Calculated properties

| compound | symmetry | system | theory | remark | result |
|---|---|---|---|---|---|
| SnPt9Zr2 | P4/mmm, No. 123 | - | optB88-vdW | - | D(E) averaged from about 0.4 eV below to about 0.4 eV above E_F 0.262 states/eV per atom |
| Y8Si3Te3Se | R-3m, No. 166 | point defect Se_i^{0}, cell size N_atoms = 30 | r2SCAN+D3(BJ) | - | D(E) averaged from about 0.4 eV below to about 0.4 eV above E_F 0.307 states/eV per atom |
| Mo2Se3Te | Pm | In substituting for Mo (next to 2 Mo, 5 Se and 1 Te), 1 in 8 | MS0 | - | D(E) averaged from about 0.4 eV below to about 0.4 eV above E_F 0.296 states/eV per atom |
| Pd5TiSi | P4/mmm, No. 123 | point defect Ti_Pd^{0} (12-fold site), cell size N_atoms = 28 | DFT-r2SCAN | - | D(E) averaged from about 0.4 eV below to about 0.4 eV above E_F 0.457 states/eV per atom |
| ordered Zr0.75Ti0.25N | I4/mmm, No. 139 | - | DFT-HSE06 | - | D(E) averaged from about 0.4 eV below to about 0.4 eV above E_F 0.330 states/eV per atom |
| CuMgCa | P4/nmm, No. 129 | point defect Au_Cu, x_Au = 25% | r2SCAN+SOC | - | D(E) averaged from about 0.4 eV below to about 0.4 eV above E_F 0.519 states/eV per atom |
| Bi3Sb5P6Se2 | Cm, No. 8 | - | OFR2 | - | D(E) averaged from about 0.4 eV below to about 0.4 eV above E_F 0.353 states/eV per atom |
| Pd12V | Im-3, No. 204 | - | MS-B86bl | - | D(E) averaged from about 0.4 eV below to about 0.4 eV above E_F 1.214 states/eV per atom |
| ScPd2In2 | P-3m1 | neutral Sc-on-In antisite, 30-atom cell | DFT (LDA) | - | D(E) averaged from about 0.4 eV below to about 0.4 eV above E_F 0.409 states/eV per atom |
| AlCu5P | P4/mmm, No. 123 | point defect Te_P, 1 out of 4 | r2SCAN-L | - | D(E) averaged from about 0.4 eV below to about 0.4 eV above E_F 0.323 states/eV per atom |
| Rh5Sr2Sb4 | Fmmm, No. 69 | point defect Ge_Sb, 1 out of 12 | DFT (LDA) | doubtful: a reported test of magnetic order or of stability may not show what is said of it | D(E) averaged from about 0.4 eV below to about 0.4 eV above E_F 0.543 states/eV per atom |
| CaV4O10 | Pm | Hf substituting for V (site 2 of 4), 1 in 8 | DFT-HSE06 | - | D(E) averaged from about 0.4 eV below to about 0.4 eV above E_F 0.022 states/eV per atom; spin polarisation of the electronic states near the Fermi level -52.75 %; total spin magnetic moment of the cell 1 Bohr magnetons; largest local magnetic moment (spin contribution) 0.767 Bohr magnetons |